HSE gives La2OsI2 (space group R-3m) a calculated VBM–CBM gap of 0.55 eV.
r2SCAN+rVV10 predicts that AuScGe (space group P6_3mc) has a plasmonic FOM (−Re ε/Im ε) at 1550 nm of 0.00, a R(1550 nm) of 50 % and a variation of reflectance R with polarisation at 1550 nm of 0 points.
r2SCAN, from the optical spectrum predicts that RuSc3C4 (space group Immm) has a free-carrier plasma energy of 2.96 eV.
r2SCAN+rVV10 gives SnRhLu (space group P-62m) a largest principal value of the plasma frequency tensor of 4.35 eV and a largest minus smallest principal plasma frequency of 1.12 eV.
GGA-PBEsol gives MgAc2O4 (space group Cmce) an E_form of -3.19 eV/atom.
the Wannier-Mott model (on r2SCAN's masses and permittivity) predicts that SnMgNa2Te4 (space group I-4) has an a_exc (Wannier-Mott) of 13.9 Å and a Wannier–Mott exciton Rydberg energy Ry* of 0.092 eV.
r2SCAN+D4 gives niobium oxydibromide (space group C2) a calculated VBM–CBM gap of 1.10 eV.
r2SCAN+rVV10 predicts that Mg2SrBaSe4 (space group Cm) has an E_form of -1.88 eV/atom.
HSE predicts that Sn2SrAs2 (space group R-3m) has an E_form of -0.58 eV/atom.
isotropic Eliashberg theory in PBEsol predicts that TlLa3O (space group Pm-3m) has an isotropic Eliashberg Tc of 0.0 K.
r²SCAN predicts that SrRh2BP (space group P4/nmm) has a magnetic moment per atom of 0.00 μ_B/atom.
r2SCAN+rVV10 gives Zr3N2Te2I2 (space group C2/m) a V/N of 25.6 A^3/atom.